DFT results

At the optB88-vdW level, La2CoPtC (lanthanum cobalt platinum carbide) (space group P4/mmm) (on the lattice of La2CoAuC) shows a net spin moment of 0.00 μB per atom.